Simulation summary

a regular Ge-Ge bond with added 2 H near the interface of GeO2 on Ge(001) (model 2), 0.0 Å into the Ge from interface 1
functional: DFT-HSE06
remark: one site in one model; the defect moves or rebonds away from this site; not checked against measurements
binding energy (positive if bound) relative to 2 separate atoms of interstitial H 8.6 Å into the Ge (Fermi level at the VBM of Ge): 2.79 eV
binding energy (positive if bound) relative to 2 separate atoms of interstitial H 8.6 Å into the Ge (Fermi level at mid-gap of Ge): 3.46 eV
binding energy (positive if bound) relative to 2 separate atoms of interstitial H 8.6 Å into the Ge (Fermi level at the CBM of Ge): 2.82 eV